transition-state theory on r2SCAN+rVV10 predicts that the reaction HfCp(NMe2)3 → Hf(C5H5)(NMe2)2* + NMe2* (HfCp(NMe2)3 = (cyclopentadienyl)tris(dimethylamido)hafnium) at a full inhibitor layer of aniline (bound by aniline → C6H6N* + ½ H2; 1.9 per nm²) on bare Ru(0001) slab (1.57 nm² cell, gas at 10 Pa) (remark: not checked against measurements; an unconfirmed saddle; with estimated vibrations) has a log10 of the pre-exponential factor for the reaction from the adsorbed state in s⁻¹ at 250 °C of 8.4 and a log10 of the forward rate constant from the adsorbed state (s⁻¹) at 250 °C of -12.3.

transition-state theory on r2SCAN+rVV10 predicts that the reaction WF6 → WF5* + F* at a full inhibitor layer of aniline (bound by aniline + OH* → C6H6N* + H2O; 4.5 per nm²) on amorphous Al2O3 with 7.2 OH per nm² (1.11 nm² cell, gas at 10 Pa) (remark: not checked against measurements; a higher saddle may lie on the way; one patch of a glass that a learned potential made; the slab has a lower form; with estimated vibrations) has a log10 of the pre-exponential factor for the reaction from the adsorbed state in s⁻¹ at 400 °C of 10.7 and a log10 of the forward rate constant from the adsorbed state (s⁻¹) at 400 °C of -5.8.

transition-state theory on r2SCAN+rVV10 gives the reaction acetone → C3H6O(CH3)* (in which the surface's Si-C bond parts, with what it took from the surface in brackets) on methylated a-SiO2 (SiOCH model) with 2.8 Si-CH3 and 1.4 OH per nm² (1.45 nm² cell, gas at 10 Pa) (remark: this method missed its lab check on sticking probabilities; one patch of a glass that a learned potential made; the slab may have a lower form; with estimated vibrations) a log10 of the pre-exponential factor for the reaction from the adsorbed state in s⁻¹ at 250 °C of 12.0 and a log10 of the forward rate constant from the adsorbed state (s⁻¹) at 250 °C of -16.4.

transition-state theory on r2SCAN+rVV10 predicts that the reaction [C4H9S]* + MoOF4 → F* + [C4H9S]MoOF3* at a full inhibitor layer of butanethiol (bound by BuSH → C4H9S* + ½ H2; 5.9 per nm²) on bare Mo(110) (1.54 nm² cell, gas at 10 Pa) (remark: not checked against measurements; from a constrained structure, not a true saddle; the adsorbed precursor is ionized, so this holds only at about one per cell; the top may be a constrained point on the way into the layer; with estimated vibrations) has a log10 of the pre-exponential factor for the reaction from the adsorbed state in s⁻¹ at 400 °C of 12.2 and a log10 of the forward rate constant from the adsorbed state (s⁻¹) at 400 °C of 4.0.

transition-state theory on r2SCAN+rVV10 gives the reaction N-[C4H8O]* + Mo(NtBu)2(NMe2)2 → N-Mo(NtBu)2(NMe2)* + [C4H8O]NMe2* (Mo(NtBu)2(NMe2)2 = bis(tert-butylimido)bis(dimethylamido)molybdenum) at a full inhibitor layer of butanal (bound by butanal → C4H8O*; 0.9 per nm²) on a-Si3N4 surface bearing 4.3 NH2 groups and 4.3 NH groups per nm² (1.16 nm² cell, gas at 10 Pa) (remark: not checked against measurements; crowded by its periodic images; from a constrained structure, not a true saddle; its edge-sharing tetrahedra may be unusually reactive; one patch of a glass that a learned potential made; the slab has a lower form; with estimated vibrations) a log10 of the pre-exponential factor for the reaction from the adsorbed state in s⁻¹ at 250 °C of 11.4 and a log10 of the forward rate constant from the adsorbed state (s⁻¹) at 250 °C of -39.2.

transition-state theory on r2SCAN+rVV10 gives the reaction Zr(NMe2)4 → Zr(NMe2)3* + NMe2* (Zr(NMe2)4 = tetrakis(dimethylamido)zirconium) on clean TiN(100) surface (1.16 nm² cell, gas at 10 Pa) (remark: this method missed its lab check on sticking probabilities; crowded by its periodic images; with estimated vibrations) a log10 of the pre-exponential factor for the reaction from the adsorbed state in s⁻¹ at 250 °C of 12.3 and a log10 of the forward rate constant from the adsorbed state (s⁻¹) at 250 °C of 1.7.

transition-state theory on r2SCAN+rVV10 predicts that the reaction O-H* + MoCl5 → O-MoCl4* + HCl at a full inhibitor layer of butanethiol (bound by BuSH + OH* → C4H9S* + H2O; 4.1 per nm²), less one molecule per cell, on amorphous WO3 with an OH density of 4.1 nm⁻², as a model of native W oxide (1.46 nm² cell, gas at 10 Pa) (remark: not checked against measurements; from a constrained structure, not a true saddle; one patch of a glass that a learned potential made; the constraint may raise the top; the true top may be higher; with estimated vibrations) has a log10 of the pre-exponential factor for the reaction from the adsorbed state in s⁻¹ at 400 °C of 13.2 and a log10 of the forward rate constant from the adsorbed state (s⁻¹) at 400 °C of 0.3.

transition-state theory on r2SCAN+rVV10 gives the reaction HfCpCl3 → C5H4Cl3Hf* + H* (by C-H scission; HfCpCl3 = trichloro(cyclopentadienyl)hafnium) at a full inhibitor layer of acetylacetone (enol) (bound by Hacac → C5H7O2* + ½ H2; 2.7 per nm²) on bare W(110) slab (1.48 nm² cell, gas at 10 Pa) (remark: not checked against measurements; with estimated vibrations) a log10 of the pre-exponential factor for the reaction from the adsorbed state in s⁻¹ at 250 °C of 12.2 and a log10 of the forward rate constant from the adsorbed state (s⁻¹) at 250 °C of -16.4.

transition-state theory on r2SCAN+rVV10 gives the reaction [C2H5O]* + Ru(EtCp)2 → EtCp* + [C2H5O]Ru(EtCp) (Ru(EtCp)2 = bis(ethylcyclopentadienyl)ruthenium) at a full inhibitor layer of ethanol (bound by EtOH → C2H5O* + ½ H2; 4.7 per nm²) on bare Cu(111) (1.48 nm² cell, gas at 10 Pa) (remark: not checked against measurements; from a constrained structure, not a true saddle; with estimated vibrations) a log10 of the pre-exponential factor for the reaction from the adsorbed state in s⁻¹ at 250 °C of 13.9 and a log10 of the forward rate constant from the adsorbed state (s⁻¹) at 250 °C of -8.7.

transition-state theory on r2SCAN+rVV10 gives the reaction O-H* + HfCp(NMe2)3 → O-Hf(C5H5)(NMe2)2* + HNMe2 (HfCp(NMe2)3 = (cyclopentadienyl)tris(dimethylamido)hafnium) at a full inhibitor layer of ethanethiol (bound by EtSH + OH* → C2H5S* + H2O; 3.3 per nm²), less one molecule per cell, on a-HfO2 with a surface OH coverage of 6.7 per nm² (1.19 nm² cell, gas at 10 Pa) (remark: not checked against measurements; a lower path may exist; one patch of a glass that a learned potential made; with estimated vibrations) a log10 of the pre-exponential factor for the reaction from the adsorbed state in s⁻¹ at 250 °C of 8.1 and a log10 of the forward rate constant from the adsorbed state (s⁻¹) at 250 °C of -4.6.

transition-state theory on r2SCAN+rVV10 gives the reaction Ru(tmm)(CO)3 → Ru(tmm)(CO)2* + CO (Ru(tmm)(CO)3 = tricarbonyl(trimethylenemethane)ruthenium) at a full inhibitor layer of (dimethylamino)trimethylsilane (bound by SiMe3(NMe2) + H* → SiC3H9* + C2H7N; 3.4 per nm²), less one molecule per cell, on amorphous TiO2 with 4.1 OH per nm² (1.46 nm² cell, gas at 10 Pa) (remark: not checked against measurements; one patch of a glass that a learned potential made; with estimated vibrations) a log10 of the pre-exponential factor for the reaction from the adsorbed state in s⁻¹ at 250 °C of 12.7 and a log10 of the forward rate constant from the adsorbed state (s⁻¹) at 250 °C of -3.4.

transition-state theory on r2SCAN+rVV10 predicts that the reaction [C5H7O2]* + CoCp2 → C5H5* + [C5H7O2]Co(C5H5)* (CoCp2 = bis(cyclopentadienyl)cobalt) at a full inhibitor layer of acetylacetone (enol) (bound by Hacac → C5H7O2* + ½ H2; 2.7 per nm²) on bare Co(0001) slab (1.47 nm² cell, gas at 10 Pa) (remark: not checked against measurements; a structure isn't fully relaxed; from a constrained structure, not a true saddle; with estimated vibrations) has a log10 of the pre-exponential factor for the reaction from the adsorbed state in s⁻¹ at 250 °C of 11.2 and a log10 of the forward rate constant from the adsorbed state (s⁻¹) at 250 °C of -19.0.

transition-state theory on r2SCAN+rVV10 gives the reaction Si-H* + MoCl5 → Si-MoCl4* + HCl at a full inhibitor layer of butylphosphonic acid (bound by BuPO3H2 + H* → PC4H10O3* + H2; 5.1 per nm²) on Si(100)-(2×1):H with one H per dimer atom (1.18 nm² cell, gas at 10 Pa) (remark: not checked against measurements; a surface atom is drawn up, over an unknown barrier; from a constrained structure, not a true saddle; its electronic state is in doubt; other bonds change too; with estimated vibrations) a log10 of the pre-exponential factor for the reaction from the adsorbed state in s⁻¹ at 400 °C of 12.7 and a log10 of the forward rate constant from the adsorbed state (s⁻¹) at 400 °C of -18.0.

transition-state theory on r2SCAN+rVV10 predicts that the reaction C6H11* + H2O → C6H12O + H* at a full inhibitor layer of 3-hexyne (bound by hexyne + H* → C6H11*; 2.8 per nm²) on Cu2O(100) surface bearing 5.6 bridging OH groups per nm², representing the native oxide of copper (1.43 nm² cell, gas at 10 Pa) (remark: this method missed its lab check on layers' densities and losses; a higher saddle may lie on the way; with estimated vibrations) has a log10 of the pre-exponential factor for the reaction from the adsorbed state in s⁻¹ at 250 °C of 12.0 and a log10 of the forward rate constant from the adsorbed state (s⁻¹) at 250 °C of -7.0.